{"formula": "wurtzite Al0.75Sc0.25N containing 8.33 at.% lanthanum relative to total cations", "case": "(0001) film at +2% biaxial strain, one quasi-random Al32Sc12La4N48 cell, lowest unconstrained path found for polarization reversal in 48 formula units", "xc": "GGA-PBEsol", "remark": "not checked against measurements", "switching barrier E_b [meV per formula unit]": 46.7}
{"formula": "a-HfO2 slab with 6.7 surface OH per nm²", "case": "reaction O-H* + HfCl4 → O-HfCl3* + HCl at a full inhibitor layer of CF3COOH (bound by CF3COOH + OH* → C2O2F3* + H2O; 4.2 per nm²), less one molecule per cell,, 1.19 nm² cell", "xc": "rev-vdW-DF2//r2SCAN+rVV10", "remark": "not checked against measurements; one patch of a glass that a learned potential made", "net reaction energy with reactants and products at infinite separation [eV]": 0.61}